| formula | symmetry | case | functional | result |
|---|---|---|---|---|
| V2W3C2N3 | Pm | +3% biaxial strain in the (001) plane | DFT-LDA | average DOS within approximately ±0.2 eV of the Fermi level 0.229 states/eV per atom; average in-plane stress (tensile positive) 25.55 GPa |
| Li4MgGeO4 | C2/m, no. 12 | - | GGA-PBEsol | a-axis length 11.35 Å; lattice parameter b 3.023 Å; c 5.601 Å; D_calc 3.371 g/cm³; mean nearest-neighbor separation 1.970 Å; conventional unit cell angle β 104.7 degrees |